1. Pd$_6$Pt$_2$Zn$_3$Cd [I4mm]: PET-OMat-S (machine-learned potential) atomic volume 15.3 Å³/atom
2. BaPd2Ga [P63/mmc]: PBEsol atomic volume 22.9 Å³/atom